Calculated properties

Task: estimate the PBEsol+SOC result for Tb2O3 (space group P-3m1).
Answer: magnetic moment per atom 2.37 μ_B/atom

Task: estimate the PET-MAD-S 1.6 (machine-learned potential) result for neutral N at an interstitial site in InAu3 (space group Pm-3m) (32-atom supercell, Au-rich conditions).
Answer: energy of formation 2.47 eV

Q: What does DFT-PBEsol give for Al3FeTi2 (10-10) (space group P6_3/mmc) (thickness t = 4.4 Å)?
A: The work function is 3.88 eV.

Task: estimate the DD-RSH-CAM result for Ge substituting for Zn in ilmenite-type ZnSiO3 (space group R-3) (1 in 8).
Answer: calculated maximum gap around the Fermi energy 4.810 eV and calculated HOMO-LUMO gap 4.810 eV

Q: What does DFT-r2SCAN give for Na on the Mg site in geikielite (TiMgO3) (substitution level 1/8)?
A: The lattice parameter a is 5.073 Å, the unit-cell edge length c is 14.00 Å, the mean distance between the dopant and its 6 nearest neighbours is 2.265 Å and the per-atom volume change ΔV/V0 is 1.613 %.

Q: What does DFT-PBEsol give for the neutral Ru vacancy in Ru2ZrSi2 (space group I4/mmm) (pure-element reservoirs, 25-atom supercell)?
A: The energy of formation is 1.99 eV.

Q: What does DFT-r2SCAN give for NbTi5C6 (space group P-3m1)?
A: The lattice parameter a is 3.083 Å and the unit-cell edge length c is 15.07 Å.

Task: estimate the SCAN+rVV10 result for Sn substituting for C (site 6 of 6) in GeSiC3 (space group Cm) (1 in 18).
Answer: electronic density of states near the Fermi level (within about 0.4 eV) 0.100 states/eV per atom

Task: estimate the DFT-HSE06 result for TiZr3Sb2As2 (space group P3m1).
Answer: electronic density of states near the Fermi level (within about 0.4 eV) 0.270 states/eV per atom

Task: estimate the DFT-r2SCAN result for MoTa3 (010) (space group Immm) (thickness t = 4.6 Å).
Answer: surface energy per unit area 2.72 J/m2

Task: estimate the DFT (LDA) result for TaNbSnTe6 (space group Cm).
Answer: electronic density of states near the Fermi level (within about 0.4 eV) 0.491 states/eV per atom and Ta2SnTe6–Nb2SnTe6 mixing energy (C2/m endmembers as reference) -0.061 meV atom⁻¹

Q: What does SCAN give for Pt6TeSe5 (space group R32)?
A: The electronic density of states near the Fermi level (within about 0.4 eV) is 0.531 states/eV per atom.

Task: estimate the DFT-PBEsol result for Sb2OS2 (100) (space group Cmc2_1) (thickness t = 3.9 Å) (remark: doubtful: the cells may differ in a second way, such as a distortion that only some of them made, so their differences needn't come from the stated change).
Answer: calculated energy gap 1.80 eV

Task: estimate the HISS result for the (100) surface of KAg2PSe4 (space group I-42m) (3.4 Å film).
Answer: ionization potential 6.20 eV

Task: estimate the HSE12 result for VZnLa2O6 (11-20) (space group R-3) (thickness t = 11.1 Å).
Answer: calculated energy gap 3.20 eV

Q: What does r2SCAN+SOC give for Al3PdTa2 (space group P6_3/mmc) (remark: doubtful: it includes the strain energy of another functional's geometry)?
A: The formation enthalpy is -0.58 eV per atom.